First-principles data

Q: What does r²SCAN give for Rb2Se5Si2 [C2/c, No. 15] (remark: doubtful: it includes the strain energy of another functional's geometry)?
A: The ΔE_f is -0.98 eV/atom.

Q: What does OFR2 give for Cu2TlAlS4 [I-4]?
A: The atomic volume is 20.0 Å³/atom.

Task: estimate the WC result for TaNbO5 [C2/m].
Answer: theoretical largest energy gap near the Fermi level 1.799 eV and theoretical HOMO-LUMO energy gap ΔE_HL 1.799 eV

Task: estimate the GGA-PBEsol result for AsGa3NSb(010) surface [Cm, No. 8] (3.8 Å film).
Answer: E_surf 0.39 J/m²

Task: estimate the WC result for Sb substituting for Te in a sheet of I6Li2Te (1 in 7).
Answer: IP 6.06 eV

Q: What does r²SCAN give for As2CrCuSr [I-4m2, No. 119]?
A: The density of states within about 0.4 eV of the Fermi energy is 0.377 states/eV per atom, the spin polarization near the Fermi level is 91.00 % and the highest spin magnetic moment among all atomic sites is 3.190 μB.

Task: estimate the HSE result for As2O8ScV [C2/m, No. 12].
Answer: theoretical bandgap energy 3.30 eV

Q: What does r2SCAN+rVV10 give for neutral antisite Ta on the Nb sublattice (site 3 of 3) in ordered Ta0.5Nb1.5O5 [P1, No. 1] (28-atom cell, from the pure elements)?
A: The formation energy is -0.63 eV.

Task: estimate the MACE-MPA-0+D3(BJ) (machine-learned potential) result for the (010) surface of DyNbO4 [C2/c] (10.9 Å film).
Answer: E_surf 1.44 J/m²

Q: What does DFT-LDA give for Au4Ti(100) surface [I4/m, No. 87] (9.7 Å film)?
A: The work function φ is 5.40 eV.

Q: What does r2SCAN+rVV10 give for Bi3GaS3Se2Te [Pm, No. 6]?
A: The average nearest-neighbor distance around Te (CN = 3) is 3.034 angstrom and the average nearest-neighbor distance around Se (CN = 3) is 2.757 angstrom.

Q: What does r2SCAN+D3(BJ) give for CuPtSb(110) surface [Cmce, No. 64] (9.8 Å film)?
A: The work function φ is 4.59 eV.

Task: estimate the GGA-PBEsol result for the neutral C vacancy (site 3 of 4) in C7TiZr6 [R-3m, No. 166] (42-atom cell).
Answer: density of states within about 0.4 eV of the Fermi energy 0.178 states/eV per atom

Q: What does GGA-PBEsol give for neutral antisite Ir on the Zn sublattice (next to 4 Ir and 6 Zn) in Ir5SrZn7 [C2, No. 5] (26-atom cell)?
A: The density of states within about 0.4 eV of the Fermi energy is 0.731 states/eV per atom.

Task: estimate the LDA (VWN) result for B6Ta2W [R-3m, No. 166].
Answer: density of states within about 0.4 eV of the Fermi energy 0.355 states/eV per atom

Q: What does r²SCAN give for Hg substituting for In (site 3 of 3) in In2AlAs3 [C2] (25% Hg)?
A: The theoretical largest energy gap near the Fermi level is 0.487 eV and the theoretical HOMO-LUMO energy gap ΔE_HL is 0.000 eV.